amorphous TeO₂ network, reaction Te-O + H2O → Te-OH + H-O of one molecule with one Te-O bond, one 2.11 Å bond screened for a low transition-state energy, first shell of attacked Te: 4 O, of leaving O: 2 Te at 125° from the bond, before the molecule is introduced | r2SCAN+rVV10 (remark: a learned potential made the glass) | partial charge of the attacked tellurium from Bader analysis: 2.29 e | net Bader charge on the departing O: -1.20 e